First-principles data

formula & space group & system & method & remark & result \\
\hline
Al2In2BP5 & Cm & - & r2SCAN & - & CBM effective mass 0.45 m₀ \\
(110)-oriented ZrTaC$_{2}$ surface & P4/mmm & 6.9 Å film & PBEsol & - & work function 3.30 eV \\
MoPt$_{2}$Si$_{3}$ & Pmc2$_{1}$ & neutral boron in an interstitial position ($\mathrm{B_{i}}$), 24-atom cell & PBEsol & - & greatest distance moved by any host atom 0.401 Å \\
Mg2CdZn3O6 & P3m1 & - & r2SCAN & - & second-order elastic constant C$_{13}$ 107.5 GPa; second-order elastic constant C$_{33}$ 319.3 GPa; second-order elastic constant C$_{44}$ 68.33 GPa \\
stannite CuZn2GaSe4 & I-42m & neutral Ga-on-Cu antisite, 32-atom cell & PBEsol & - & average outward movement of the atoms coordinating the defect site 0.208 Å; greatest distance moved by any host atom 0.212 Å \\
Ga$_{2}$Al$_{3}$As$_{5}$ & R3m & - & HSE06 & - & calculated E$_{g}$^dir 1.731 eV \\
Pd$_{2}$SeO & Fmmm & - & r2SCAN & doubtful: it includes the strain energy of another functional's geometry & formation energy referenced to the P42/mmc phases of PdO and PdSe 188.6 meV atom⁻¹ \\
AlVSe$_{4}$ & P2/m & nanosheet, 2 layers & PBE+D3(BJ) & doubtful & near-Fermi-level density of states (DOS, window half-width ≈ 0.2 eV) 0.356 states/eV per atom \\